[r2SCAN meta-GGA] 3C-SiC, Co(Si) defect, zero net charge, N↑ − N↓ = 1 (remark: rough, as its spin state depends on the k-points): Co displacement from the ideal lattice site = 0.03 Å